| crystal | symmetry | case | method | remark | result |
|---|---|---|---|---|---|
| (101) surface of α-cristobalite SiO2 with a single-silanol density of 4.9 nm⁻² | - | N atom (in C16H42N4Zr; bonded to 2 C and Zr; one of 2 alike) of reacted Zr(NEt2)4 (turned into C16H42N4Zr (with H2 from the slab, on O)), coverage 0.61 per nm² | r2SCAN ΔSCF on r2SCAN+rVV10 geometries | not checked against measurements; other products may be lower | core-level N 1s binding-energy shift (relative to N bonded to 2 C and Zr in gaseous Zr(NEt2)4) 0.88 eV; initial-state part of the N 1s shift (relative to N bonded to 2 C and Zr in gaseous Zr(NEt2)4) 1.50 eV; final-state (screening) part of the N 1s shift (relative to N bonded to 2 C and Zr in gaseous Zr(NEt2)4) -0.62 eV |
| amorphous In-Ga-Zn oxide (In:Ga:Zn = 3:1:1) | - | O atom (bonded to 4 In; 2.81 Å from the defect) at interstitial H (charge -1; as H on metal; nearest metals In at 1.8 Å, In at 2.2 Å, Ga at 2.9 Å, In at 3.0 Å and Zn at 3.7 Å) | HSE06 on r2SCAN geometries | such values missed their lab check; a learned potential made the glass; usually not the lowest form at this charge; includes a lasting rearrangement of the glass | electric quadrupole coupling constant C_Q of the O-17 nucleus 4.19 MHz |
| gaseous IrO2Br2 | - | name: dibromodioxoiridium | r2SCAN-D4//ωB97X-D3(BJ) | not checked against measurements; the double hybrid and the other functionals disagree | vertical IP 9.32 eV |
| HfAl2O5 (amorphous) | - | reaction Al-O + H2O → Al-OH + H-O of one molecule with one Al-O bond, at one 1.77 Å bond picked as typical, with the attacked Al bonded to 4 O, and the leaving O to 2 Al and 1 Hf at angles of 113° and 142° to the bond | PBE0-D3(BJ) on r2SCAN+rVV10 geometries | barely checked against measurements; a learned potential made the glass; other bonds change too; probably about 0.2 eV too low, to judge by coupled cluster on molecules; the search is unsure in glasses with a metal; includes the molecule's move from another atom, where it may react more easily; the attacked bond doesn't fully break; a higher saddle may lie on the way | activation energy E_a from the lowest-energy pre-reaction state at the bond 0.87 eV |
| the gas-phase dissociative electron attachment e⁻ + IrO2I2 → IrOI2⁻ + O | - | - | r2SCAN-D4//ωB97X-D3(BJ) | not checked against measurements | reaction threshold energy from thermochemistry at 0 K 1.16 eV |
| the reaction Ru(EtCp)2* → Ru(cyclo[C(CHCH3)CHCHCHCH])(EtCp)* + H* on Ru(0001) precovered with 7.5 O per nm² | - | 1.59 nm² cell | RPBE//rev-vdW-DF2 | the barrier may be too high, as the path starts above the reactants' lowest state | difference in gas-referenced transition-state energy between the covered and clean surfaces (covered − clean) 0.49 eV |
| gas-phase ion-pair formation e⁻ + Ir(iPr-amd)(CO)2 → Ir(CO)2⁻ + iPr-amd⁺ (rearranged) + e⁻ | - | iPr-amd: N,N'-diisopropylacetamidinato | r2SCAN-D4//ωB97X-D3(BJ) | not checked against measurements | reaction threshold energy from thermochemistry at 0 K 7.96 eV |
| tetragonal (P42/nmc) ZrO2 with Co on 6.25% of the cation sites and compensating vacancies on 3.12% of the O sites | - | stress-free, one quasi-random Zr30Co2O62 cell | HSE06 on r2SCAN+rVV10 geometries | not checked against measurements | HOMO offset relative to the polar orthorhombic Pca2_1 phase, with levels aligned at the anions 0.11 eV; ΔE_CBM vs polar Pca21 phase (anion alignment) 0.52 eV |
| alpha-Al2O3 (0001) bearing 15.3 bridging OH per nm², with 5.1 OH per nm² replaced by Cl | - | removal of one surface atom as AlCl3(g), 1.37 nm² cell | RPBE//r2SCAN+rVV10 | not checked against measurements; a rebuilt layer, which a real surface needn't reach; an upper bound | energy of removal at the most favourable site found, using surface ligands where any are needed 1.40 eV |
| low-density a-InGaZnO4 (ρ = 4.75 g/cm³) | - | Zn atom (bonded to 3 O; 3.60 Å from the defect) at an O vacancy (charge 0; the missing O was bonded to 3 In; nearest metals In at 1.8 Å, In at 1.9 Å, In at 2.3 Å, Ga at 3.2 Å and Zn at 3.6 Å) | DFT (r2SCAN) | such values missed their lab check; a learned potential made the glass | ⁶⁷Zn C_Q 51.3 MHz; asymmetry parameter of the nuclear quadrupole interaction 0.58 |
| gas-phase dissociative electron attachment e⁻ + TaCl3(OEt) → TaCl2(OEt)⁻ + Cl | - | - | B2GP-PLYP-D3(BJ)//ωB97X-D3(BJ) | not checked against measurements | reaction threshold energy from thermochemistry at 0 K 3.56 eV |
| Cu2 cluster on defective freestanding 1L-MoS2, with 1 of every 16 top-face S atoms missing | - | unreacted with the surface | rev-vdW-DF2 | the same calculation in r2SCAN+rVV10 missed its lab check; only one of the forms has an atom in the vacancy; a much lower form may have been missed | energy of the heaped or upright form less the flat-lying form 1.14 eV |
| amorphous gallium zinc oxide (Ga:Zn = 5:1 in atomic ratio) with interstitial hydrogen | - | 174-atom sample no. 2, Fermi level at the conduction band minimum, against ½H2 | hybrid DFT (HSE06) | a learned potential made the glass; not checked against measurements | formation energy at the most stable site in charge state +1 -0.01 eV; most-stable-site formation energy (charge -1, only hydridic H counted at -1) 0.21 eV |
| second activated complex formed as HCl splits the silicon–germanium bond of SiH2(GeH3)-GeH3 (a cluster mimicking SiGe) in aqueous solution | - | 3 further explicit waters, etchant at 1 mol/L, its parts already together, direct path with no adduct; at this point: H transfer | ωB97M-V/SMD//B3LYP-D4 | - | intrinsic atomic orbital (IAO) charge on the Si center 0.63 e; IAO charge on the leaving Ge -0.23 e |
| reaction Rh(CH2CHCHCH2)(Cp)* + O* → Rh(CH2CHCHCH)(Cp)* + OH* on Rh(111) | - | - | RPBE//rev-vdW-DF2 | - | E_act vs. separately adsorbed reactants 1.81 eV |
| α-Si3N4 | P31c | B on Si's site, on the 6c site with 4 N neighbours at a mean 1.73 Å | hybrid DFT (HSE06) | not checked against measurements | ZPL energy for electron capture by the 0 charge state 5.23 eV; reorganization energy for electron capture by the q = 0 defect 0.84 eV; mean energy of the phonons coupled to electron capture by a center of charge 0 93 meV; lower bound on the Huang–Rhys factor S for electron capture in charge state 0 9.0; configuration-coordinate crossing-point barrier for electron capture by the 0 charge state 5.74 eV; emission maximum assuming radiative electron capture by a center of charge 0 4.39 eV |
| ligand exchange [Fe(H2O)6]²⁺ + C5H7O2⁻ ⇄ [Fe(C5H7O2)(H2O)4]⁺ + 2 H2O in aqueous medium | - | ligand, in any protonation state: acetylacetonate | LC-ωPBE-D3(BJ)/SMD//B3LYP-D4 with no outer waters | the same calculation in ωB97M-V/SMD missed its lab check; the method's mean absolute error on like measurements is 8.8 log units | log10 of the complex formation constant at 25 °C 15.6 |
| Al(acac) adsorbed on Al/Ni-terminated NiAl(110) | - | acac: acetylacetonate | RPBE//rev-vdW-DF2 | the same calculation in rev-vdW-DF2 missed its lab check | formation energy relative to Al(s), CH4(g), H2O(g) and H2(g) 4.30 eV |
| amorphous In-Zn mixed oxide with a molar In-to-Zn ratio of 5:1 | - | In atom (neighbours O at 2.10, 2.13, 2.13, 2.18 and 2.19 Å; H at 2.12 Å; nearest metal Zn at 3.07 Å; 2.12 Å from the defect) at interstitial H (charge 0; as H on metal; nearest metals In at 2.0 Å, In at 2.1 Å, Zn at 3.1 Å, In at 3.2 Å and In at 3.5 Å) | LAK on r2SCAN geometries | a learned potential made the glass; the structure isn't a minimum in HSE06; this form is never the stable one in HSE06 | spin-up minus spin-down s-electron count in the atomic PAW sphere -0.009 electrons; p-orbital spin population in the atom's PAW sphere 0.000 electrons; n_d↑ − n_d↓ in the atom's PAW sphere 0.017 electrons |
| amorphous multicomponent oxide with In, Ga and Zn cations in a mole ratio of 4:2:3 | - | O atom (bonded to 1 In and 2 Ga; 3.49 Å from the defect) at an O vacancy holding two H (charge +2; as one H on metal and a hydroxyl; the missing O was bonded to 2 In and 2 Ga; nearest metals Ga at 1.8 Å, Ga at 2.2 Å, In at 2.4 Å, In at 2.5 Å and Zn at 3.5 Å) | DFT (r2SCAN) | such values missed their lab check; a learned potential made the glass | electric quadrupole coupling constant C_Q of the O-17 nucleus 5.67 MHz; asymmetry parameter of the nuclear quadrupole interaction 0.27 |
| Si(111), with one H on each top Si atom | - | etch step (*Si)2Si(OH)2 + H2O(g) + H2O(g) → (*Si)Si(OH)3 + *SiH + H2O(g) (H2O breaking the Si-Si back bond, with a second H2O as the proton's relay; once the site has reacted with 1 H2O), 1.15 nm² cell | r2SCAN+rVV10 | not checked against measurements; other bonds change too | overall reaction energy, separated reactants to separated products -0.76 eV; energy of the adsorbed products relative to the separated reactants, before desorption -1.09 eV; product desorption energy 0.33 eV |
| amorphous multicomponent oxide with In, Ga and Zn cations in a mole ratio of 1:1:4 | - | O atom (bonded to 1 In and 2 Zn; to 1 In and 3 Zn without the defect; 2.42 Å from the defect) at interstitial H (charge -1; as a hydroxyl; nearest metals Zn at 2.4 Å, Zn at 2.6 Å, Zn at 2.6 Å, Ga at 2.7 Å and In at 2.7 Å) | LAK on r2SCAN geometries | such values missed their lab check; a learned potential made the glass; the structure isn't a minimum in HSE06; it may ionize in a larger cell; metals trap two of the electrons, and in HSE06 such forms are almost never as stable as charge +1 | electric quadrupole coupling constant C_Q of the O-17 nucleus -3.22 MHz |
| bare Mo(110) | - | 1,3-dimethylimidazol-2-ylidene adsorbed, 1.12 nm² cell | transition-state theory on rev-vdW-DF2//r2SCAN+rVV10 | this method missed its lab check on desorption | Arrhenius activation energy for molecular desorption (250 °C) 3.37 eV; common logarithm of k_des in s⁻¹ for the molecularly adsorbed species leaving intact at 150 °C -21.0; common logarithm of k_des in s⁻¹ for the molecularly adsorbed species leaving intact at 250 °C -13.3; common logarithm of k_des in s⁻¹ for the molecularly adsorbed species leaving intact at 350 °C -8.1; common logarithm of k_des in s⁻¹ for the molecularly adsorbed species leaving intact at 450 °C -4.4 |
| decomposition of MoO(OH)* into MoO2* and H* over the Mo/Si-terminated (110) facet of MoSi2 in its tetragonal phase | - | - | RPBE//rev-vdW-DF2 | this method puts whole depositions too far uphill | ΔE of reaction with adsorbates at infinite separation -0.04 eV |
| AlMe2Cl adsorbed on aminated monoclinic HfO2(001), with 3.8 bridging NH2 and 3.8 bridging OH per nm² | - | coverage 0.95 per nm², intact | r2SCAN+rVV10 | not checked against measurements; the surface is metastable, as it has a lower form | adsorption energy with respect to 1/2 (AlMe2Cl)2(g) -1.38 eV |
| dissociative electron attachment to gas-phase SiClBr2 yielding SiClBr⁻ + Br | - | - | PBE0-D3(BJ)//ωB97X-D3(BJ) | not checked against measurements | reaction threshold energy from thermochemistry at 0 K 0.92 eV |
| model 4 of a 4H-SiC slab with SiO2-covered polar surfaces | - | model's 78 C atoms bonded to four Si in the 4H-SiC in a stack | PBEsol on HSE06 geometries | atoms' shifts narrowly missed their lab check; one small model of the interface | mean initial-state C 1s binding-energy shift (relative to the mean line inside the 4H-SiC) 0.00 eV; lowest initial-state C 1s binding-energy shift (relative to the mean line inside the 4H-SiC) -0.67 eV; highest initial-state C 1s binding-energy shift (relative to the mean line inside the 4H-SiC) 0.57 eV |
| Al3Ru2 | I4/mmm | F at a vacancy trap on the Ru sublattice | DFT (r2SCAN) | not checked against measurements | base-10 logarithm of the number of vacancies per host atom needed to bind half of the fluorine atoms at 100 °C -42.6; base-10 logarithm of the number of vacancies per host atom needed to bind half of the fluorine atoms at 400 °C -23.6; base-10 logarithm of the number of vacancies per host atom needed to bind half of the fluorine atoms at 800 °C -14.8 |
| gas-phase ligand exchange between NbBr5 and Al(C2H5)3 to form Nb(C2H5)Br4 and Al(C2H5)2Br | - | - | CCSD(T)//ωB97X-D3(BJ) | not checked against measurements | heat of reaction ΔH at 298 K -72.1 kJ mol⁻¹ |
| Lu3Ru | Pnma | r2SCAN structure, axes c < a < b | DFT (r2SCAN) | - | specific Sharvin conductance, (001) plane 0.189 ×10¹⁵ S/m²; specific Sharvin conductance, (100) plane 0.164 ×10¹⁵ S/m²; specific Sharvin conductance, (010) plane 0.246 ×10¹⁵ S/m²; specific Sharvin conductance, (110) plane 0.197 ×10¹⁵ S/m²; specific Sharvin conductance, (101) plane 0.182 ×10¹⁵ S/m²; specific Sharvin conductance, (011) plane 0.203 ×10¹⁵ S/m² |
| polar Pca2₁ phase of Hf0.5Zr0.5O2 with 3.12 cat.% Ca and compensating vacancies on 1.56% of O sites | - | clamped to the polar phase's (001) plane at +1% biaxial strain, in its own lowest orientation, one quasi-random Zr16Hf15CaO63 cell | r2SCAN+rVV10 | - | effective coordination number of calcium 5.9; mean bond distance of Ca to its bonded neighbours 2.304 Å; effective coordination number of hafnium 6.7; mean bond distance of Hf to its bonded neighbours 2.132 Å; effective coordination number of zirconium 6.6; mean bond distance of Zr to its bonded neighbours 2.146 Å |
| shorted SrIrO3(001)/BaTiO3(001)/SrIrO3(001) MFM stack (tetragonal P4mm ferroelectric, IrO2 electrode termination) | - | 17 cation planes thick, ending in BaO, cubic perovskite SrIrO3 strained to fit the film, abrupt single-domain model, planes counted from the interface that the polarization points away from | r2SCAN+rVV10 | not checked against measurements | polar cation–anion offset (out of plane, cation plane no. 7) 0.05 Å; polar cation–anion offset (out of plane, cation plane no. 8) 0.07 Å; polar cation–anion offset (out of plane, cation plane no. 9) 0.05 Å; polar cation–anion offset (out of plane, cation plane no. 10) 0.07 Å; polar cation–anion offset (out of plane, cation plane no. 11) 0.05 Å; polar cation–anion offset (out of plane, cation plane no. 12) 0.07 Å |